DFT results

r²SCAN+rVV10 with PBEsol's Born charges and ε∞ predicts that SrTiO₃ perovskite ((110) film at -3% biaxial strain, space group Imm2, pseudocubic axes a ≤ b, single domain at 0 K and fixed strain) (remark: this method missed its lab check; functionals disagree on whether it's polar; seems to include a switch that may be irreversible; the cell is polar, so this may be a frozen ferroelectric's response; r2SCAN+rVV10 missed a lab check of how strain shifts anatase's soft mode; omits the quantum motion that keeps real SrTiO3 non-polar) has a P_ind normal to the film (E = 1 MV/cm, softer sense) of 30.58 μC/cm2 and an electrostatic energy density stored at 1 MV/cm in the dielectrically softer direction along the film normal of 5.49 J/cm³.
PBE0-D3(BJ)//ωB97X-D3(BJ) gives gaseous Si(CH2Ph)F3 (name: (benzyl)trifluorosilane) (remark: this method's mean absolute error is over its lab check's limit; the ion is at best metastable) an EA (adiabatic) of -0.48 eV.
DFT-LDA predicts that perovskite CaTiO3 with 1 Mg for Ca in 8 formula units (stress-free, space group Pm, pseudocubic axes a ≤ b ≤ c, single domain at 0 K and fixed strain) (remark: the same calculation in r2SCAN+rVV10 missed its lab check; the cell is polar, so this may be a frozen ferroelectric's response; r2SCAN+rVV10 overestimates undoped CaTiO3's permittivity) has a smallest eigenvalue of the static dielectric tensor of 113, an intermediate principal value of the static permittivity tensor of 138 and a max. principal static k-value of 153.
r²SCAN+rVV10 gives a freestanding (11-20)-oriented α-Al₂O₃ (corundum structure, R-3c) film 6 cation layers thick (indexed on a 4.8 × 4.8 × 13.0 Å cell, with 4 H2O taken up on each face per 36 Å² cell) (remark: not checked against measurements; some molecules are loosely bound and turn easily; sensitive to the arrangement of H) an ECoN in cation layer 1 (numbered from the side with the higher vacuum level) of 5.8, an ECoN in cation layer 2 (numbered from the side with the higher vacuum level) of 5.8, an ECoN in cation layer 3 (numbered from the side with the higher vacuum level) of 5.8, an ECoN in cation layer 4 (numbered from the side with the higher vacuum level) of 5.8, an ECoN in cation layer 5 (numbered from the side with the higher vacuum level) of 5.8 and an ECoN in cation layer 6 (numbered from the side with the higher vacuum level) of 5.8.
r2SCAN meta-GGA gives H-doped ZnO (P63mc, 2.08% of O sites substituted, 8.8×10²⁰ cm⁻³) (periodic array of neutral dopants, at the undoped r2SCAN lattice, site symmetry 3m, no spin-orbit coupling) (remark: the same calculation in HSE06 missed its lab check; another form is close in energy, and other methods may prefer it) a Burstein–Moss shift ΔEBM (undoped host, rigid bands, same electron concentration) of 1.176 eV, an optical effective mass m*_opt from rigidly filling the undoped host's conduction band with as many electrons of 0.437 m_0 and a rigid-band unscreened plasma energy of the pristine host at equal electron density of 1.67 eV.
r²SCAN-D4//ωB97X-D3(BJ) gives gaseous PdH2 (name: palladium dihydride) (remark: not checked against measurements; a species has a lower, rearranged form) a vertical ionization energy of 9.22 eV, a first adiabatic ionization energy (cation relaxes to a rearranged structure) of 7.16 eV, an EA (vertical) of 2.15 eV and an EA (adiabatic) of 2.08 eV.
rev-vdW-DF2 on r²SCAN+rVV10 geometries gives one Cr atom on free-standing graphene with a divacancy whose 4 rim atoms each carry one H (remark: the same calculation in r2SCAN+rVV10 missed its lab check) a transition-state energy for penetration relative to the free atom of -0.43 eV and a transition-state energy of through-layer migration, adatom on the pristine layer as reference of -0.02 eV.
rev-vdW-DF2 predicts that CCHCHCH(C)O adsorbed on the Ru(10-11) surface has a net Bader charge of the adsorbate of -1.55 e, a Δφ on adsorption at 0.93 nm² per adsorbate of -0.60 eV and a highest unscaled harmonic adsorbate frequency ω_max of 3093 1/cm.
r²SCAN+rVV10 gives P42/nmc tetragonal Hf₀.₅Zr₀.₅O₂, Sr on 3.12% of cation sites, compensating O vacancies on 1.56% of O sites (stress-free, one quasi-random Zr16Hf15SrO63 cell) (remark: this method missed its lab check; the tetragonal cell is distorted, and is tetragonal only on average) an energy referenced to the polar Pca21 structure of 36.6 meV per formula unit.
HISS predicts that O vacancy with added Cl near the amorphous SiO₂/amorphous InGaZnO₄ interface (1.3 Å into the amorphous InGaZnO4 from interface 1) (remark: one site in one model; shallow levels aren't counted) has a thermodynamically stable charge state for all Fermi levels in the gap of amorphous InGaZnO₄ of 1 e.
r²SCAN+rVV10 gives the reaction Si3H8(g) → SiH(SiH3)2* + H* (dissociative adsorption) at the two atoms of one dimer (bare Ge and bare Ge) on clean Si(001)-2x1 (2.36 nm² cell) (remark: this method missed its lab check on barriers) an activation energy with respect to the adsorbed reactant of 0.40 eV, a transition-state energy relative to the separated reactants of -0.37 eV, an energy barrier of the reverse step of 1.82 eV and an energetic span δE, max(Ej − Ei) with state j after state i of 0.40 eV.
r²SCAN ΔSCF gives the complex formed by aluminum incorporated on the silicon sublattice and an oxygen vacancy in α-quartz silica (space group P3₂21, trigonal) (charge +1, atom: O with 3 Si at 1.77 to 1.82 Å, 1.8 Å from the defect) (remark: such values missed their lab check; an unsure alignment) an O 1s core-electron binding energy shift (ΔCEBE) relative to the pristine lattice of 3.02 eV and an initial-state term of ΔEB(O 1s) (defective minus perfect crystal) of 3.42 eV.
B2GP-PLYP-D3(BJ)//ωB97X-D3(BJ) predicts that the gas-phase dissociative ionization e⁻ + Ir(acac)(CO) → Ir(acac)⁺ + CO + 2 e⁻ (acac: acetylacetonato) (remark: not checked against measurements) has a 0 K thermochemical limit for the reaction of 10.20 eV.
RPBE//rev-vdW-DF2 predicts that the elementary step RuH₂(ads) + H(ads) → RuH(ads) + H₂(ads) on CsCl-type RuSi(110) with Ru/Si termination (remark: the path may rise further; only an estimate, as no saddle converged) has an activation energy Ea (reference: reactants adsorbed separately) of 0.60 eV.
r²SCAN+rVV10 on rescaled rev-vdW-DF2 geometries predicts that Ta in place of one Mo atom in the top plane of the Mo(110) surface (remark: the same calculation in rev-vdW-DF2 missed its lab check on pure metals; run without spin, though it may be magnetic) has a substitution energy of Ta for Mo relative to bulk Ta and bulk Mo of -0.58 eV and an E_seg (vs. equivalent site 4.4 Å deep, negative when this site is preferred) of 0.00 eV.
r2SCAN meta-GGA predicts that an unsupported Ø 0.76 nm nanowire with [100] axial orientation, made of tungsten (space group Im-3m, cubic) (9 atoms per repeat, 300 K, current along the wire) (remark: not checked against measurements) has a ballistic conductance at E − EF = -0.2 eV of 10.0 G₀, a ballistic conductance at E − EF = -0.1 eV of 11.6 G₀, a ballistic conductance at E − EF = +0.1 eV of 11.2 G₀ and a ballistic conductance at E − EF = +0.2 eV of 9.08 G₀.
RPBE on rescaled r²SCAN geometries predicts that a self-supporting film (orientation (111), thickness 0.66 nm) of rhodium (space group Fm-3m, cubic) (3 atomic layers, with 8 H atoms/nm² adsorbed in an ordered layer on the top face) (remark: not checked against measurements) has a hydrogen adsorption energy ΔE_ads per adatom (referenced to ½ H₂, negative if favorable, without zero-point correction) of -0.29 eV.
B3LYP-D4/C-PCM gives the first transition state in the aqueous cleavage of the Si-N bond of Si(OPO(OH)2)(OH)2-NHSiH3 (a cluster model of nitride in phosphoric acid) by water (3 further explicit waters, in pure water, associative path; at this point: Si-O forms) a r(Si–N_leaving) of 1.870 Å, a magnitude of the imaginary vibrational frequency of 108 1/cm, a d(Si–O) of the forming bond of 2.288 Å and an entering group–reaction centre–leaving group angle of 174 deg.
rev-vdW-DF2 predicts that the reaction TiF4* + Si* → TiF3* + SiF* on Si-terminated C54-TiSi2(111) precovered with 8.8 Si per nm² (1.36 nm² cell) (remark: this method puts whole depositions too far uphill) has a reaction energy with each species adsorbed separately of -0.15 eV.
r2SCAN meta-GGA predicts that borosilicate glass (4 B : 15 Si) with a single Ru interstitial (charge +2, Fermi level at mid-gap, mean over cells' lowest sites) (remark: not checked against measurements; the glass is a bond-switching model) has a formation energy with μ_Ru = E(bulk Ru) of 6.89 eV and an insertion energy relative to an isolated Ru atom of 0.62 eV.
ωB97X-D3(BJ) predicts that gaseous BI2 (name: boron diiodide) has a Hirshfeld charge on B of -0.02 e, a partial charge per I atom (Hirshfeld) of 0.01 e, a Hirshfeld spin population on the B atom of 0.69 and a Hirshfeld spin population on each I atom of 0.16.
RPBE at r²SCAN's lattice predicts that hydrogen at an interstitial site in rutile titanium dioxide (charge +1, Cs symmetry, local vibrational mode: the 2nd highest of 2, a bend or wag of H across its bond to O) (remark: the perfect host has unstable modes in r2SCAN) has a harmonic vibrational wavenumber of 1024 1/cm.
scalar-relativistic r²SCAN predicts that a single gas-phase pair of neutral Ti and Kr atoms (lowest electronic state found, the interaction energy over the bare nuclei's repulsion) (remark: not checked against measurements) has a Coulomb screening function at an internuclear distance of 0.6 Å of 0.0411, a Coulomb screening function at an internuclear distance of 0.7 Å of 0.0298 and a Coulomb screening function at an internuclear distance of 0.8 Å of 0.0218.
r2SCAN meta-GGA gives the hafnium self-interstitial in m-hafnium oxide (charge +4) a net Bader charge of one hafnium atom located 2.9 Å from the centre of the defect of 2.60 e, an average partial charge from Bader analysis of 2 hafnium atoms 3.0 Å away from the defect center of 2.62 e, a net Bader charge of one hafnium atom located 3.2 Å from the centre of the defect of 2.63 e, an average partial charge from Bader analysis of 2 oxygen atoms 3.3 Å away from the defect center of -1.35 e, a net Bader charge of one hafnium atom located 3.3 Å from the centre of the defect of 2.67 e and a net Bader charge of one oxygen atom located 4.0 Å from the centre of the defect of -1.26 e.
ωB97M-V without VV10//ωB97X-D3(BJ) gives gaseous Ru(dmbd)(CO) (name: carbonyl(2,3-dimethylbutadiene)ruthenium) (remark: not checked against measurements) an orientationally averaged static electronic polarizability of 18.5 Å3.
HSE06 (partly with r²SCAN force constants) + T-matrix and Boltzmann transport gives aluminum incorporated on the zinc sublattice in zincite (zinc oxide) (charge +1, no free-carrier scattering, averaged over directions) (remark: the same calculation in r2SCAN missed its lab check on dopants that give free carriers; the defect's scattering is probably a little low) a lattice contribution to the thermal conductivity at 300 K with 1 × 10¹⁷ defects per cm³ of 54.1 W m-1 K-1, a κph (T = 300 K, n_def = 1 × 10¹⁸ cm⁻³) of 54.0 W m-1 K-1, a phonon thermal conductivity at 300 K and a defect density of 1 × 10¹⁹ cm⁻³ of 53.0 W m-1 K-1, a κph (T = 300 K, N_def = 1 × 10²⁰ cm⁻³) of 45.5 W m-1 K-1 and a lattice thermal conductivity at 300 K for a defect concentration of 1 × 10²¹ cm⁻³ of 24.1 W m-1 K-1.
ωB97M-V//PBE0-D3(BJ) predicts that the gas-phase reaction [Sr(OMe)2]2 → 2 Sr(OMe)2 (remark: not checked against measurements) has a dissociation enthalpy at 298 K of 231.8 kJ mol⁻¹, a reaction free energy at 298 K and 1 bar of 177 kJ mol⁻¹, a reaction free energy at 500 K and 1 bar of 136 kJ mol⁻¹ and a reaction free energy at 700 K and 1 bar of 94 kJ mol⁻¹.
r²SCAN+rVV10//rev-vdW-DF2 gives SiHI₂* on the Si-terminated hexagonal MoSi₂(10-11) surface (remark: the same calculation in rev-vdW-DF2 missed its lab check; the surface itself rearranges; an adsorbate has partly split; some starts fell apart, so it may be short-lived) a formation energy relative to HI(g), SiH₄(g) and H₂(g) of -2.89 eV.
RPBE//rev-vdW-DF2 predicts that CH₃NHC(a) → CH₃NC(a) + H(a) on CoAl(110)-Al/Co (remark: not checked against measurements) has a reaction energy with each species adsorbed separately of 0.03 eV.
HSE06+rVV10 on r²SCAN+rVV10 geometries gives lone copper atom on a free-standing one-layer 1H-WSe₂ membrane with one missing Se atom in the top face (remark: the same calculation in r2SCAN+rVV10 missed its lab check; the path crosses beside the opening) a transition-state energy for penetration relative to the free atom of 1.01 eV and a transition-state energy of through-layer migration, adatom on the pristine layer as reference of 1.93 eV.
PBEsol ΔSCF on HSE06 geometries predicts that a Hf atom (bonded to 6 O at 1.90 to 2.64 Å; 2.5 Å from the defect's centre; 0.8 Å into the monoclinic HfO2 from the interface) at an O vacancy (charge +1; spin moment 1 μB; 2.6 Å into the monoclinic HfO2 from the interface) in a stack of m-HfO₂(001)/a-SiO₂ heterostructure (remark: atoms' shifts narrowly missed their lab check; one small model of the interface; includes a move of the unpaired electrons, which photoemission may not show; the frozen core made Hf's shifts 21% too large in test molecules) has a core-hole screening contribution to the Hf 4f shift with respect to the same atom in the absence of the defect of -0.22 eV.
DFT-LDA predicts that polar orthorhombic (Pca21) HfO2 with Mg on 3.12% of the cation sites and compensating vacancies on 1.56% of the O sites (stress-free, one quasi-random Hf31MgO63 cell) has a mean static k value at fixed strain of 20.9, a static dielectric constant along the long a axis at fixed strain of 18.7, a constant-strain static dielectric constant, b-axis component of 22.7 and a static dielectric tensor component ε33 at fixed strain, with 3 along the polar axis c of 21.3.